DFT results

r2SCAN+rVV10 gives NiHf4Te3 (P4/nmm) a magnetization M of 0.00 Bohr magnetons per atom.
r²SCAN predicts that KIr2As2 (I4/mmm, No. 139) has a magnetization M of 0.00 Bohr magnetons per atom.
r2SCAN+rVV10 predicts that CsPt6Te2 (Fmmm) has a magnetization M of 0.00 Bohr magnetons per atom.
r²SCAN predicts that Nd2Be2O5 (C2/c, No. 15) (remark: 4f moments left out) has a magnetization M of 0.00 Bohr magnetons per atom.
r²SCAN gives Ti2MoTc2 (R-3m) a magnetization M of 0.00 Bohr magnetons per atom.
r²SCAN predicts that SrLa2O4 (Fd-3m, No. 227) has a magnetization M of 0.00 Bohr magnetons per atom.
optB86b-vdW gives KRu11O44(BrO3) (P1) a magnetization M of 0.00 Bohr magnetons per atom.
r2SCAN+D4 gives TeSeO5 (P-1, No. 2) a magnetization M of 0.00 Bohr magnetons per atom.
r2SCAN+rVV10 predicts that Ba3Sc8In3S16 (R-3m) has a magnetization M of 0.00 Bohr magnetons per atom.
r²SCAN predicts that Li8Sr8Mg2Ga8Al13SiN31 (P1, No. 1) has a magnetization M of 0.00 Bohr magnetons per atom.
HSE06 predicts that Rb2LaTi2O6F (I4/mmm, No. 139) has a magnetization M of 0.00 Bohr magnetons per atom.
r²SCAN predicts that Ca2Ru3O8 (R3m, No. 160) has a magnetization M of 0.00 Bohr magnetons per atom.